Computed values

α-phase Ga2O3 (space group R-3c) with 3.12% of the Ga atoms replaced by Ce (1.3×10²¹ cm⁻³), without spin-orbit coupling, periodic arrangement of neutral dopant atoms, undoped bulk r2SCAN cell dimensions by r2SCAN (remark: not checked against measurements; dopant states pin the Fermi level, so the carrier count is an estimate; the valence band edge is ill-defined) -> mean energy of the second-lowest minority-spin Ce f level in the conduction band (above the valence band edge) 6.71 eV, bottom of the second-lowest minority-spin Ce f level in the conduction band (above the valence band edge) 6.5 eV, top of the second-lowest minority-spin Ce f level in the conduction band (above the valence band edge) 6.88 eV, filling of the second-lowest minority-spin Ce f level in the conduction band 0.0 %, share on Ce of the second-lowest minority-spin Ce f level in the conduction band 62 %